{"formula": "amorphous Si3N4 with 4.3 NH2 and 4.3 NH per nm² versus amorphous SiO2 with 4.1 OH per nm²", "case": "initial uptake of HfCl4 after the inhibitor trimethoxy(propyl)silane (100 Pa; a layer with a one-molecule gap in each cell wherever it stays), precursor at 10 Pa", "xc": "transition-state theory on HSE06-D3(BJ)//r2SCAN+rVV10 (no better than guessing on published processes)", "remark": "r2SCAN+rVV10 missed its lab check on sticking probabilities; first steps on ideal surfaces, not a film's selectivity; one patch of a glass that a learned potential made; the slab has a lower form; this approach missed its lab check on selectivity; uptake on Si3N4 may be too high", "log10 of the uptake rate on Si3N4 over that on SiO2 (150 °C)": 0.0, "log10 of the uptake rate on Si3N4 over that on SiO2 (250 °C)": 0.0, "log10 of the uptake rate on Si3N4 over that on SiO2 (350 °C)": 0.0}